Computed values

Calculations on monoclinic ordered AlP<sub>0.75</sub>Sb<sub>0.25</sub> in Cm, monoclinic (+3.6% [010]/[001] shear strain) with DFT-r2SCAN yield a hole mass (harmonic mean over directions) of 0.300 m_e, an energy relative to the unstrained cell of 4.509 meV/atom and a shear stress of 1.784 GPa.